Simulation summary

NaCuGaBO4 [I-4] was studied in r2SCAN (remark: without LO-TO splitting), where its maximum zone-center phonon frequency (no LO-TO splitting) equals 873 1/cm. Within r2SCAN, AgCu2SbTe4 [I-42m] (-0.75% biaxial strain in the (110) plane) (remark: without LO-TO splitting) is found to have a maximum zone-center phonon frequency (no LO-TO splitting) of 175 1/cm.